r2SCAN meta-GGA predicts that Hf3Mn3Ge2Si (space group P-62m) has a Curie point temperature of 623 K, a mean-field critical temperature of 854 K, a θ_CW of 854 K, a magnon bandwidth of 316 meV, a spin-wave exchange stiffness D of 662 meV Å² and an A_exch of 15 pJ/m.
r2SCAN meta-GGA gives the Ni-Pt-In compound Ni4PtIn (space group F-43m) a Curie point temperature of 140 K.
r2SCAN meta-GGA gives SrLa3Mn4O12 (space group Im-3m) a Curie point temperature of 481 K, a mean-field critical temperature of 601 K, a θ_CW of 601 K, a magnon bandwidth of 133 meV, a spin-wave exchange stiffness D of 323 meV Å² and an A_exch of 8.3 pJ/m. In the lab, La0.75Sr0.25MnO3 (alloy, perovskite, R-3c) shows a Curie temperature of 353 K.
r2SCAN meta-GGA gives La5Ge2Sb2 (space group Cmce) a Curie point temperature of 50 K, a mean-field critical temperature of 59 K, a θ_CW of 59 K and a magnon bandwidth of 56 meV.
r2SCAN meta-GGA predicts that the La-Hg compound LaHg2 (space group P6/mmm) has a Curie point temperature of 58 K.
r2SCAN meta-GGA predicts that Sc4Ru7As6 (space group Im-3m) has a Curie point temperature of 12 K, a mean-field critical temperature of 17 K and a θ_CW of 17 K.
r2SCAN meta-GGA gives Y2Al (space group P63/mmc) a Curie point temperature of 63 K, a mean-field critical temperature of 130 K, a θ_CW of 130 K and a magnon bandwidth of 216 meV.
r2SCAN meta-GGA predicts that the lanthanum cobalt silicide LaCo2Si (space group Cmcm) has a Curie point temperature of 518 K, a spin-wave exchange stiffness D of 4890 meV Å² and an A_exch of 11 pJ/m.
r2SCAN meta-GGA predicts that the zirconium iron selenide Zr6FeSe2 (space group P-62m) has a Curie point temperature of 119 K.
r2SCAN meta-GGA predicts that the francium rubidium zinc fluoride Fr2RbZnF6 (space group Fm-3m) has a Curie point temperature of 55 K, a mean-field critical temperature of 73 K, a θ_CW of 73 K, a magnon bandwidth of 77 meV, a spin-wave exchange stiffness D of 516 meV Å² and an A_exch of 1.0 pJ/m.
r2SCAN meta-GGA gives the Sc-Ti-Al compound ScTiAl4 (space group F-43m) a Curie point temperature of 283 K.
r2SCAN meta-GGA gives 4H hexagonal perovskite barium rhodate a Curie point temperature of 248 K, a spin-wave exchange stiffness D of 291 meV Å² and an A_exch of 1.7 pJ/m.
r2SCAN meta-GGA predicts that the V-Mn-Ni compound V6MnNi (space group Pm-3) has a Curie point temperature of 152 K and a θ_CW of -362 K.
r2SCAN meta-GGA predicts that the Sc-Cr-Bi compound Sc6CrBi2 (space group P-62m) has a Curie point temperature of 587 K, a mean-field critical temperature of 726 K, a θ_CW of 726 K and a magnon bandwidth of 173 meV.